{"formula": "In₂GaAsSb₂(010)", "sg": "Imm2", "case": "13.5 Å film", "xc": "PBE", "average nearest-neighbor distance ⟨d_NN⟩ [Å]": 2.664, "height difference between the highest and lowest nuclei in the film [Å]": 11.62, "minimum interatomic distance [Å]": 2.615}
{"formula": "Ti", "case": "(0001) film, about 9 Å thick, with Nb for the outermost Ti", "xc": "PBEsol", "average nearest-neighbor distance ⟨d_NN⟩ [Å]": 2.877, "distance between the outermost atomic planes [Å]": 7.058, "d_NN between a substituted site and the rest of the film [Å]": 2.905}
{"formula": "rock-salt lithium chloride(001)", "sg": "Fm3̄m", "case": "7.6 Å film", "xc": "PBEsol", "average nearest-neighbor distance ⟨d_NN⟩ [Å]": 2.490, "height difference between the highest and lowest nuclei in the film [Å]": 5.180}
{"formula": "InGaS₂Te(010)", "sg": "Imm2", "case": "7.5 Å film", "xc": "r²SCAN", "average nearest-neighbor distance ⟨d_NN⟩ [Å]": 2.431, "height difference between the highest and lowest nuclei in the film [Å]": 8.237, "minimum interatomic distance [Å]": 2.266}
{"formula": "Mg₂ZnSi₃N₆(010)", "sg": "Cm", "case": "9.2 Å film", "xc": "PBE", "average nearest-neighbor distance ⟨d_NN⟩ [Å]": 1.775, "height difference between the highest and lowest nuclei in the film [Å]": 8.479, "minimum interatomic distance [Å]": 1.637}
{"formula": "Mo", "sg": "Im-3m", "case": "(111) surface, 8.1 Å film", "xc": "PBEsol", "average nearest-neighbor distance ⟨d_NN⟩ [Å]": 2.561, "height difference between the highest and lowest nuclei in the film [Å]": 6.704, "minimum interatomic distance [Å]": 2.448}
{"formula": "HfPdSi(001)", "sg": "Pnma", "case": "15.0 Å film", "xc": "PBEsol", "average nearest-neighbor distance ⟨d_NN⟩ [Å]": 2.546, "height difference between the highest and lowest nuclei in the film [Å]": 13.62, "minimum interatomic distance [Å]": 2.437}
{"formula": "In₄TeSeS₂", "sg": "Pm", "case": "sheet, 2 layers", "xc": "r²SCAN+D3(BJ)", "average nearest-neighbor distance ⟨d_NN⟩ [Å]": 2.584, "distance between the outermost atomic planes [Å]": 14.23, "average layer-to-layer distance [Å]": 8.605}
{"formula": "zinc-blende aluminum phosphide(110)", "case": "9.7 Å film", "xc": "PBE", "average nearest-neighbor distance ⟨d_NN⟩ [Å]": 2.358, "height difference between the highest and lowest nuclei in the film [Å]": 8.150, "minimum interatomic distance [Å]": 2.333}
{"formula": "SnPt₂S₂Te₃Se", "case": "sheet", "xc": "r²SCAN", "average nearest-neighbor distance ⟨d_NN⟩ [Å]": 2.529, "distance between the outermost atomic planes [Å]": 3.220, "a [Å]": 6.596, "unit-cell edge length b [Å]": 6.605, "Se–neighbour distance averaged over the 3 closest atoms [Å]": 2.597, "Te–neighbour distance averaged over the 3 closest atoms [Å]": 2.756}
{"formula": "Cs₂O (cesium oxide)", "sg": "R3̄m", "case": "(112̄0) facet, 8.5 Å film", "xc": "PBE", "average nearest-neighbor distance ⟨d_NN⟩ [Å]": 2.677, "height difference between the highest and lowest nuclei in the film [Å]": 6.894, "minimum interatomic distance [Å]": 2.618}
{"formula": "RuPdNiSi₆(100)", "sg": "I4mm", "case": "7.8 Å film", "xc": "PBE", "average nearest-neighbor distance ⟨d_NN⟩ [Å]": 2.370, "height difference between the highest and lowest nuclei in the film [Å]": 6.975, "minimum interatomic distance [Å]": 2.224}
{"formula": "AgGaSeTe", "sg": "Cc", "case": "(010) surface, 4.3 Å film", "xc": "PBEsol", "average nearest-neighbor distance ⟨d_NN⟩ [Å]": 2.492, "height difference between the highest and lowest nuclei in the film [Å]": 3.491, "minimum interatomic distance [Å]": 2.384}
{"formula": "trirutile-type magnesium tantalate(100)", "case": "7.1 Å film", "xc": "PBEsol", "average nearest-neighbor distance ⟨d_NN⟩ [Å]": 1.917, "height difference between the highest and lowest nuclei in the film [Å]": 6.811, "minimum interatomic distance [Å]": 1.818}
{"formula": "In3TeSeS", "sg": "P3m1", "case": "(11-20) surface, 8.3 Å film", "xc": "PBEsol", "average nearest-neighbor distance ⟨d_NN⟩ [Å]": 2.736, "height difference between the highest and lowest nuclei in the film [Å]": 6.805, "minimum interatomic distance [Å]": 2.552}
{"formula": "PdNiSi2", "sg": "Pmc21", "case": "(010) surface, 11.7 Å film", "xc": "PBEsol", "average nearest-neighbor distance ⟨d_NN⟩ [Å]": 2.326, "height difference between the highest and lowest nuclei in the film [Å]": 10.52, "minimum interatomic distance [Å]": 2.285}
{"formula": "Rh2Cu", "sg": "I4/mcm", "case": "(101) surface, 7.3 Å film", "xc": "PBE", "average nearest-neighbor distance ⟨d_NN⟩ [Å]": 2.504, "height difference between the highest and lowest nuclei in the film [Å]": 6.446, "minimum interatomic distance [Å]": 2.439}
{"formula": "rhombohedral nickel subsulfide(0001)", "case": "4.7 Å film", "xc": "PBEsol", "average nearest-neighbor distance ⟨d_NN⟩ [Å]": 2.161, "height difference between the highest and lowest nuclei in the film [Å]": 3.799, "minimum interatomic distance [Å]": 2.149}
{"formula": "L21 LuCu₂In(110)", "case": "6.8 Å film", "xc": "PBEsol", "average nearest-neighbor distance ⟨d_NN⟩ [Å]": 2.741, "height difference between the highest and lowest nuclei in the film [Å]": 4.725, "minimum interatomic distance [Å]": 2.719}
{"formula": "AlCu", "sg": "R-3m", "case": "(10-10) surface, 4.8 Å film", "xc": "PBE", "average nearest-neighbor distance ⟨d_NN⟩ [Å]": 2.491, "height difference between the highest and lowest nuclei in the film [Å]": 4.091, "minimum interatomic distance [Å]": 2.479}
{"formula": "In₄NP₂As(112̄0)", "sg": "R3m", "case": "4.0 Å film", "xc": "PBEsol", "average nearest-neighbor distance ⟨d_NN⟩ [Å]": 2.343, "height difference between the highest and lowest nuclei in the film [Å]": 3.061, "minimum interatomic distance [Å]": 2.057}
{"formula": "CsRb3", "sg": "Fm-3m", "case": "(110) surface, 8.0 Å film", "xc": "PBEsol", "average nearest-neighbor distance ⟨d_NN⟩ [Å]": 4.764, "height difference between the highest and lowest nuclei in the film [Å]": 4.887, "minimum interatomic distance [Å]": 4.703}
{"formula": "CuSnO₂", "sg": "P4mm", "case": "sheet, 2 layers", "xc": "PBE+D3(BJ)", "average nearest-neighbor distance ⟨d_NN⟩ [Å]": 2.023, "distance between the outermost atomic planes [Å]": 5.936, "average layer-to-layer distance [Å]": 4.382}
{"formula": "wurtzite LiBr", "sg": "P63mc", "case": "(10-10) surface, 10.7 Å film", "xc": "PBEsol", "average nearest-neighbor distance ⟨d_NN⟩ [Å]": 2.469, "height difference between the highest and lowest nuclei in the film [Å]": 8.628, "minimum interatomic distance [Å]": 2.407}
{"formula": "ZrC (zirconium carbide)", "case": "(001) film, about 9 Å thick, with V for the outermost Zr", "xc": "PBEsol", "average nearest-neighbor distance ⟨d_NN⟩ [Å]": 2.062, "distance between the outermost atomic planes [Å]": 6.685, "d_NN between a substituted site and the rest of the film [Å]": 1.910}
{"formula": "CuZn(112̄0)", "sg": "R3̄m", "case": "3.9 Å film", "xc": "PBEsol", "average nearest-neighbor distance ⟨d_NN⟩ [Å]": 2.497, "height difference between the highest and lowest nuclei in the film [Å]": 2.657, "minimum interatomic distance [Å]": 2.380}
{"formula": "GeC", "sg": "P63/mmc", "case": "sheet, 3 layers", "xc": "rev-vdW-DF2", "average nearest-neighbor distance ⟨d_NN⟩ [Å]": 1.865, "distance between the outermost atomic planes [Å]": 7.238, "average layer-to-layer distance [Å]": 3.608}
{"formula": "CdHgTe₂(112̄0)", "sg": "R3m", "case": "6.9 Å film", "xc": "PBEsol", "average nearest-neighbor distance ⟨d_NN⟩ [Å]": 2.773, "height difference between the highest and lowest nuclei in the film [Å]": 5.010, "minimum interatomic distance [Å]": 2.758}
{"formula": "NiNbO₄(001)", "sg": "P2/c", "case": "5.0 Å film", "xc": "r²SCAN", "average nearest-neighbor distance ⟨d_NN⟩ [Å]": 1.853, "height difference between the highest and lowest nuclei in the film [Å]": 4.148, "minimum interatomic distance [Å]": 1.829}
{"formula": "GaInN₂(112̄0)", "sg": "R3̄m", "case": "6.3 Å film", "xc": "PBE", "average nearest-neighbor distance ⟨d_NN⟩ [Å]": 2.025, "height difference between the highest and lowest nuclei in the film [Å]": 5.148, "minimum interatomic distance [Å]": 1.932}
{"formula": "CsCl-type AlRu(110)", "case": "8.5 Å film", "xc": "PBE", "average nearest-neighbor distance ⟨d_NN⟩ [Å]": 2.589, "height difference between the highest and lowest nuclei in the film [Å]": 6.338, "minimum interatomic distance [Å]": 2.584}
{"formula": "LaIn3", "case": "(111) film, about 8 Å thick, with Pb for the outermost In", "xc": "PBEsol", "average nearest-neighbor distance ⟨d_NN⟩ [Å]": 3.283, "distance between the outermost atomic planes [Å]": 5.699}